Simulation summary

PBE run on ZnS [I-4m2], neutral Zn vacancy, under -1.5% of biaxial strain in the (001) plane, 32-atom cell finished: mean outward relaxation of the nearest neighbours around the defect = -0.065 Å, max. displacement of host atoms = 0.084 Å
r2SCAN run on Hf5NbC6 [P-3m1], neutral Hf vacancy (site 3 of 3), 48-atom cell finished: mean outward relaxation of the nearest neighbours around the defect = 0.084 Å, max. displacement of host atoms = 0.097 Å
PBEsol run on Ti2PdNiSi4 [Pm], neutral Pd-on-Si antisite (next to 2 Ni, 1 Pd, 3 Si and 4 Ti), 32-atom cell finished: mean outward relaxation of the nearest neighbours around the defect = 0.034 Å, max. displacement of host atoms = 0.160 Å
PBEsol run on SbFeO3 [R3c], Vac_Sb^0, 30 atoms/cell finished: mean outward relaxation of the nearest neighbours around the defect = 0.314 Å, max. displacement of host atoms = 0.586 Å